| formula | space group | functional | remark | electron effective mass m* [m_0] |
|---|---|---|---|---|
| Mg3ZnSe4 | P-43m | DFT-PBEsol | - | 0.16 |
| Na3ScP2O8 | C2/m | DFT-PBEsol | doubtful | 2.78 |
| Sr2AsCl | R-3m | AM05 | doubtful | 0.43 |
| K2CaIBr3 | No. 8 | DFT (r2SCAN) | doubtful | 0.85 |
| GeHfO3 | No. 160 | DFT (r2SCAN) | - | 0.65 |
| Y2Se3 | No. 15 | DFT (r2SCAN) | doubtful | 0.40 |
| MgGeAs2 | No. 33 | DFT (r2SCAN) | - | 0.40 |
| ScGaAlN3 | No. 156 | DFT (r2SCAN) | - | 0.50 |